Task: estimate the r²SCAN result for Ga$_{4}$AlSb$_{4}$As (Imm2).
Answer: formation enthalpy -0.3 eV atom⁻¹